Computed values

When NO2 (space group R3m) is calculated with DD-RSH-CAM, the computed DD-RSH-CAM direct–fundamental gap difference E_g,dir − E_g is 0.39 eV.

When SeCl4SO3 (space group R-3) is calculated with DD-RSH-CAM with spin-orbit coupling, the computed DD-RSH-CAM direct–fundamental gap difference E_g,dir − E_g is 0.02 eV.